Compound & Space group & Method & Result \\
\hline
In$_{2}$CaS$_{4}$ & P4$_{1}$22, #91 & r²SCAN shifted to the HSE06 gap & refractive index at 589 nm (across c) 2.68; refractive index at 589 nm (along c) 2.65 \\
Gd(SH)S & P21/m & r²SCAN shifted to the HSE06 gap & refractive index at 589 nm (nearly perpendicular to the ab plane) 2.38; refractive index at 589 nm (along b) 2.42; refractive index at 589 nm (at 3° from a) 2.49 \\
K2CuMnBr6 & I4/m & r²SCAN+U+rVV10 shifted to the HSE06 gap & refractive index at 589 nm (across c) 2.13; refractive index at 589 nm (along c) 1.78 \\
TiBa$_{4}$P$_{4}$ & P4$_{2}$/nmc, #137 & r²SCAN+rVV10 shifted to the HSE06 gap & refractive index at 589 nm (across c) 3.17; refractive index at 589 nm (along c) 3.70 \\
CuBiOS & C222$_{1}$, #20 & r²SCAN shifted to the HSE06 gap & refractive index at 589 nm (along a) 3.11; refractive index at 589 nm (along b) 2.94; refractive index at 589 nm (along c) 3.05 \\
MnGdSbO$_{6}$ & P312, #149 & r²SCAN+U shifted to the HSE06 gap & refractive index at 589 nm (across c) 2.17; refractive index at 589 nm (along c) 2.07 \\
C22H24O6S2 & P-1 & r²SCAN+rVV10 shifted to the HSE06 gap & refractive index at 589 nm (at 29° from b) 1.65; refractive index at 589 nm (at 29° from c) 1.80; refractive index at 589 nm (at 47° from a) 1.95 \\
FeLa$_{2}$CaO$_{6}$ & P$\bar{1}$, #2 & r²SCAN+U shifted to the HSE06 gap & refractive index at 589 nm (at 28° from c) 2.25; refractive index at 589 nm (at 44° from a) 2.29; refractive index at 589 nm (at 53° from b) 2.31 \\
AgBiSnTe3 & P21/m & r²SCAN+rVV10 shifted to the HSE06 gap & refractive index at 589 nm (along b) 4.89; refractive index at 589 nm (perpendicular to the bc plane) 3.89; refractive index at 589 nm (along c) 5.11 \\
Ca2HgOsO6 & R3 & r²SCAN shifted to the HSE06 gap & refractive index at 589 nm (across c) 1.83; refractive index at 589 nm (along c) 2.10 \\
SnCa$_{3}$Te$_{4}$ & P4/mmm, #123 & r²SCAN+rVV10 shifted to the HSE06 gap & refractive index at 589 nm (across c) 1.93; refractive index at 589 nm (along c) 3.25 \\
VCoMg$_{14}$O$_{16}$ & Pmmm, #47 & r²SCAN+U shifted to the HSE06 gap & refractive index at 589 nm (along a) 1.77; refractive index at 589 nm (along b) 1.75; refractive index at 589 nm (along c) 1.93 \\